compound & symmetry & case & theory & remark & Eb (positive if bound) [eV] \\
\hline
Mo & Im-3m, #229 & interstitial B paired with interstitial N, 108-site supercell, 1.56 Å apart, sharing 3 host neighbours, B beside 6 Mo, N beside 4 Mo & RPBE on rescaled r²SCAN geometries & not checked against measurements; the interaction reaches far, so further shells and periodic images may matter & -0.688 \\
Ru & P63/mmc, #194 & Al_Ru + B_i defect complex, 96-site supercell, 3.56 Å apart, sharing 2 host neighbours, B beside 6 Ru & RPBE on rescaled r²SCAN geometries & not checked against measurements; the interaction reaches far, so further shells and periodic images may matter & 0.077 \\
Cu & Fm-3m & Co-H pair (Co on Cu's site and interstitial H), 108-site supercell, 3.99 Å apart, sharing 1 host neighbour, H beside 6 Cu & r2SCAN & not checked against measurements; a lower filling of the d orbitals may be missing & 0.007 \\
NiSi & Pnma, #62 & N_Ni–N_Ni pair (both N atoms off-center), MnP type structure, 96-site supercell, 3.08 Å apart, on lattice sites 3.34 Å apart, sharing 1 host neighbour, each N beside 3 Si and 1 Ni & RPBE on rescaled r²SCAN geometries & not checked against measurements; may include binding to the vacancy beside N; the interaction reaches far, so further shells and periodic images may matter & -0.330 \\